Crystal & Space group & System & Functional & Remark & Surface energy [J/m2] & measured \\
\hline
(101̄0) TlNO₂ surface & P3₁21 & film thickness 15.9 Å & GGA-PBEsol & - & 0.10 & - \\
PdAu2Zn6 & C2/m & (100) surface, 8.3 Å film & HSE & doubtful: it includes the strain energy of another functional's geometry & 1.18 & - \\
(101̄1) Ni₃Pd₂ surface & R3̄m & film thickness 4.5 Å & r²SCAN & - & 1.98 & - \\
Ba4SSe3 & R-3m & (11-20) surface, 6.9 Å film & HSE & - & 0.70 & - \\
(101̄0) AlCoF₆ surface & R3̄ & film thickness 4.3 Å & r²SCAN & doubtful: the cells may differ in a second way, such as a distortion that only some of them made, so their differences needn't come from the stated change & 0.40 & - \\
(100) RuK₂Cl₄Br₂ surface & I4/mmm & film thickness 10.4 Å & r²SCAN & - & 0.09 & - \\
(010) Zn₂Cd₃S₃Te₂ surface & Cm & film thickness 8.3 Å & HSE & - & 0.28 & - \\
(100) GaAs surface & P4₂/mnm & film thickness 13.8 Å & HSE & - & 0.43 & GaAs (zinc-blende, F-43m): surface energy = 0.86 J/m² ((110) face) \\
Zn2GeTe4 & I-42m & (101) surface, 16.0 Å film & r²SCAN & - & 0.27 & - \\
(101̄1) Sn₂Se₃ surface & R3̄c & film thickness 5.8 Å & GGA-PBEsol & - & 0.26 & - \\
(110) Al₃RhRu₃Ti surface & P4mm & film thickness 10.6 Å & GGA-PBEsol & - & 2.53 & - \\
(110) Ni₂Ta₃ surface & I4/mmm & film thickness 6.7 Å & EAM (force field) & - & 1.94 & - \\
(001) Ga₃P₂As surface & C2/m & film thickness 10.0 Å & MACE-MPA-0 (machine-learned potential) & - & 0.64 & - \\
(001) Ni₃Ti₂ surface & Cmcm & film thickness 6.4 Å & MACE-MPA-0 (machine-learned potential) & - & 1.67 & - \\
(110) Cu₄Ru₂La₃ surface & C2/m & film thickness 7.8 Å & r²SCAN & - & 1.09 & - \\
(112̄0) ordered InP₀.₆As₀.₄ surface & R3̄m & film thickness 5.8 Å & GGA-PBEsol & - & 0.68 & - \\
(100) GaHg₂CsSe₄ surface & I222 & film thickness 13.3 Å & r²SCAN+SOC & doubtful: it includes the strain energy of another functional's geometry & 0.31 & - \\
(100) HgNaCsTe₂ surface & I4̄m2 & film thickness 11.9 Å & r²SCAN & - & 0.28 & - \\
(010) MgF₂ surface & Pbcn & film thickness 11.1 Å & r²SCAN & - & 0.91 & - \\
Pd4AuSn & C2/m & (010) surface, 7.9 Å film & LDA & doubtful: it includes the strain energy of another functional's geometry & 1.89 & - \\
Ta2Se3 & P21/m & (110) surface, 8.9 Å film & MACE-MPA-0 (machine-learned potential) & - & 0.99 & - \\
EuRh2Ge2 & I4/mmm & (100) surface, 4.1 Å film & MACE-MPA-0 (machine-learned potential) & - & 1.22 & - \\
(100) InSbTe₄ surface & C2/m & film thickness 11.1 Å & r²SCAN & doubtful: it includes the strain energy of another functional's geometry & 0.11 & - \\
(110) ZnFe₄Hf₅ surface & P4/mmm & film thickness 6.6 Å & CHGNet 0.3.0 (machine-learned potential) & - & 1.19 & - \\